Simulation summary

formula; method; remark; reaction energy with each species adsorbed separately [eV]
B2(a) → 2 B(a) over Ru(0001); r²SCAN+rVV10//rev-vdW-DF2; not checked against measurements; 0.02
the reaction COH* → OH* + C* on Mo(110); rev-vdW-DF2; not checked against measurements; -1.45